Task: estimate the PBEsol (partly with r2SCAN force constants) + T-matrix result for a Mo-on-Si substitution (MoSi) in β-carborundum (charge state +2) (remark: not checked against measurements; the defect's scattering is probably a little low; a weak resonance can come from the cell's size; from a small supercell, whose images affect the defect strongly).
Answer: resonant phonon-scattering frequency 5.1 THz